Computed values

Q: What does r2SCAN meta-GGA give for CrGaZn2 (P4/mmm)?
A: The product of resistivity and electron mean free path along the least favourable axis is 19.8 ×10⁻¹⁶ Ω m².

Task: estimate the r2SCAN+rVV10 result for Cs2Li2Te4Zr (C222).
Answer: formation energy per atom -1.2 eV atom⁻¹

Q: What does r2SCAN meta-GGA give for dolomite-type B2BaO6Ti (R-3)?
A: The r2SCAN gap without SOC is 2.91 eV.

Q: What does r2SCAN meta-GGA give for Au4La3Si2 (C2/m)?
A: The second-order elastic constant C46 is -4.4 GPa.

Q: What does r2SCAN meta-GGA give for B4CrV (Immm)?
A: The modulus of rigidity (G) is 210 GPa, the Young's modulus E is 485 GPa, the negative ratio of transverse to axial strain is 0.15, the mass density is 5.14 g/cm³, the inverse volume compressibility is 223 GPa and the elastic anisotropy (universal index) is 0.45.

Q: What does HSE06 hybrid DFT give for AlCa2O5Rh (Cmc21)?
A: The calculated smallest direct band-gap energy E_g,dir is 3.52 eV and the calculated band gap including spin-orbit coupling is 3.44 eV.

Q: What does r2SCAN meta-GGA give for InLa3O3 (C2/m)?
A: The interband ε_2 at 3 eV is 6.0 and the interband ε_2 at 5 eV is 2.8.

Q: What does r2SCAN meta-GGA give for Ge2PdPt3 (Pmc21)?
A: The real part of the dielectric constant at a wavelength of 633 nm is -0.31 and the imaginary part of the dielectric function at 633 nm is 23.

Q: What does r2SCAN+rVV10 give for CdNpBr6 (C2/m)?
A: The Br 4p-band center vs. VBM (occupied states) is -1.68 eV.

Q: What does r2SCAN meta-GGA give for BiNi6Sc12 (Im-3)?
A: The density of states at the Fermi level with spin-orbit coupling is 1.05 per eV per atom.

Q: What does r2SCAN meta-GGA give for CrIr3Y2 (R-3m)?
A: The mean Bader effective charge Q_B of Y is 1.67 e, the mean Bader effective charge Q_B of Cr is 0.67 e and the mean Bader effective charge Q_B of Ir is -1.33 e.

Q: What does r2SCAN meta-GGA give for Mg2Pt3Sb (R-3m)?
A: The d_NN(Pt–Sb) is 2.61 Å and the d_NN(Mg–Pt) is 3.03 Å.

Task: estimate the r2SCAN meta-GGA result for Au3La2Sb (Pmm2).
Answer: principal EFG component V_zz at the Sb site -21.7 ×10²¹ V/m², EFG asymmetry parameter η at the Sb site 0.33, Sb NQCC (absolute value) 285 MHz and highest Sb NQR frequency 83.9 MHz

Q: What does r2SCAN meta-GGA give for Ge2Pd7Sn (I4/mmm)?
A: The colour parameter L* is 81, the a* coordinate in CIELAB color space is -2, the CIELAB yellow-blue coordinate b* is 5 and the C*_ab is 6.

Q: What does r2SCAN meta-GGA give for AcCaRhZn (Amm2)?
A: The 6d orbital population per Ac atom (occupied states) is 2.5, the actinium 6d band centre (filled states only, Fermi level at zero) is -2.03 eV, the 5f orbital population per Ac atom (occupied states) is 0.4, the actinium 5f band centre (filled states only, Fermi level at zero) is -1.72 eV, the 4d orbital population per Rh atom (occupied states) is 8.6 and the rhodium 4d band centre (filled states only, Fermi level at zero) is -2.13 eV.

Task: estimate the r2SCAN meta-GGA result for Y3Zn3Ga (Imm2).
Answer: log-log slope of magnetic moment versus volume -0.44 and inverse volume compressibility 66.5 GPa